double perovskite strontium aluminum tantalate (Fm-3m, No. 225), (100)-oriented surface by r²SCAN+rVV10 (remark: from the mean of two faces 2.1 eV apart; about 0.8 eV more on a face of like energy) => semilocal ionisation energy 5.28 eV, semilocal electron affinity 1.10 eV
MgBe2Se3 (Cmc21), (100) surface by r²SCAN => semilocal ionisation energy 6.48 eV, semilocal electron affinity 2.47 eV
ordered Mg0.2Zn0.8Te (I-4, No. 82), (312)-oriented surface by r²SCAN => semilocal ionisation energy 5.56 eV, semilocal electron affinity 3.59 eV
ordered Ba0.5Ca0.5TiO3 (I4mm, No. 107), (110)-oriented surface by r²SCAN (remark: from the mean of two faces 2.7 eV apart; a learned potential puts a cut that couldn't be used 0.11 J/m² lower) => semilocal ionisation energy 5.06 eV, semilocal electron affinity 2.59 eV
SrCaPb (Pnma, No. 62), (100)-oriented surface, against: Si by r²SCAN+rVV10 (remark: about 0.8 eV more on a face of like energy) => semilocal ionisation energy 2.35 eV, semilocal electron affinity 1.83 eV
CsBiCdTe3 (Cmcm, No. 63), (010)-oriented surface, atoms: as cut, against: water by r²SCAN+rVV10 => semilocal ionisation energy 2.65 eV, semilocal electron affinity 1.62 eV
BaMg2P2 (P-3m1), (11-20) surface by r²SCAN+rVV10 => semilocal ionisation energy 4.21 eV, semilocal electron affinity 2.77 eV
ZnAl2GeN4 (Pmn21, No. 31), (010)-oriented surface, atoms: as cut by r²SCAN => semilocal ionisation energy 6.40 eV, semilocal electron affinity 2.83 eV
NiAsO3 (P-31m, No. 162), (10-10)-oriented surface by r²SCAN+U+rVV10 => semilocal ionisation energy 6.42 eV, semilocal electron affinity 3.94 eV
M-yttrium tantalate, (010)-oriented surface, atoms: as cut, against: SiC by r²SCAN => semilocal ionisation energy 7.73 eV, semilocal electron affinity 3.10 eV
Ag2CdSiS4 (I-42m, No. 121), (103)-oriented surface by r²SCAN+rVV10 => semilocal ionisation energy 5.82 eV, semilocal electron affinity 4.41 eV
beta-strontium orthosilicate (P21/c, No. 14), (001)-oriented surface, atoms: as cut by r²SCAN => semilocal ionisation energy 4.04 eV, semilocal electron affinity -1.36 eV
monoclinic zirconia, (11-1)-oriented surface by r²SCAN => semilocal ionisation energy 7.12 eV, semilocal electron affinity 2.96 eV; vs experiment: ZrO2 (phase not stated): electron affinity 2.5 eV
ZnGaAsS (Pca21, No. 29), (120)-oriented surface, against: water by r²SCAN+rVV10 => semilocal ionisation energy 5.61 eV, semilocal electron affinity 3.61 eV
ilmenite-type ZnTiO3 (R-3), (10-14) surface, against: GaAs by r²SCAN => semilocal ionisation energy 7.55 eV, semilocal electron affinity 4.05 eV
Ba2Ta2O7 (Cmcm, No. 63), (010)-oriented surface, atoms: as cut by r²SCAN+rVV10 => semilocal ionisation energy 5.83 eV, semilocal electron affinity 2.44 eV
Cd2TeSe (I-42d), (110) surface by r²SCAN => semilocal ionisation energy 5.70 eV, semilocal electron affinity 4.67 eV
pyrochlore lutetium stannate, (100)-oriented surface by r²SCAN+rVV10 (remark: a learned potential puts a cut that couldn't be used 0.27 J/m² lower) => semilocal ionisation energy 4.45 eV, semilocal electron affinity 1.00 eV
LiUO2(BO3) (P21/c, No. 14), (100)-oriented surface, atoms: as cut by r²SCAN+rVV10 => semilocal ionisation energy 5.45 eV, semilocal electron affinity 3.08 eV
LuOI (P4/nmm), (100) surface, atoms: as cut by r²SCAN+rVV10 => semilocal ionisation energy 5.03 eV, semilocal electron affinity 1.39 eV
orthorhombic iodine (Cmce, No. 64), (100)-oriented surface by r²SCAN+rVV10 (remark: the crystal distorts in a learned potential) => semilocal ionisation energy 6.21 eV, semilocal electron affinity 5.07 eV
inverse spinel nickel gallate (Imma, No. 74), (110)-oriented surface by r²SCAN+U+rVV10 => semilocal ionisation energy 5.98 eV, semilocal electron affinity 3.94 eV
ordered Cd0.2Zn0.8S (I-4, No. 82), (312)-oriented surface by r²SCAN+rVV10 => semilocal ionisation energy 6.33 eV, semilocal electron affinity 3.95 eV
Ca3Al2O6 (tricalcium aluminate) (R-3m, No. 166), (01-12)-oriented surface by r²SCAN+rVV10 (remark: a learned potential puts a cut that couldn't be used 0.11 J/m² lower; the crystal distorts in a learned potential) => semilocal ionisation energy 4.06 eV, semilocal electron affinity 0.34 eV
Sr3Er2O5Br2 (I4/mmm), (001) surface by r²SCAN (remark: 4f levels left out) => semilocal ionisation energy 6.49 eV, semilocal electron affinity 2.43 eV
InSiTe3 (P-31m, No. 162), (0001)-oriented surface by r²SCAN+rVV10 => semilocal ionisation energy 5.36 eV, semilocal electron affinity 4.72 eV
RbCd(NO3)Cl2 (P63/mmc, No. 194), (10-12)-oriented surface by r²SCAN+rVV10 => semilocal ionisation energy 7.84 eV, semilocal electron affinity 3.90 eV
KBaBiWO6 (F-43m, No. 216), (100)-oriented surface, against: GaAs by r²SCAN+rVV10 (remark: about 1.9 eV more on a face of like energy; a learned potential puts a cut that couldn't be used 0.07 J/m² lower; the crystal distorts in a learned potential) => semilocal ionisation energy 3.58 eV, semilocal electron affinity 1.35 eV
ZnGa2SiAs4 (I-42m, No. 121), (110)-oriented surface, atoms: as cut by r²SCAN+rVV10 => semilocal ionisation energy 5.17 eV, semilocal electron affinity 3.87 eV
Ba3ZnO4 (Pnma, No. 62), (010)-oriented surface by r²SCAN+rVV10 (remark: from the mean of two faces 0.9 eV apart; about 0.4 eV less on a face of like energy) => semilocal ionisation energy 3.22 eV, semilocal electron affinity -0.24 eV
Sr3Al2O6 (tristrontium aluminate) (P21/c, No. 14), (10-1)-oriented surface by r²SCAN+rVV10 => semilocal ionisation energy 5.25 eV, semilocal electron affinity 1.70 eV
MgHgSe2 (I-42d), (110) surface by r²SCAN+rVV10 => semilocal ionisation energy 6.07 eV, semilocal electron affinity 4.86 eV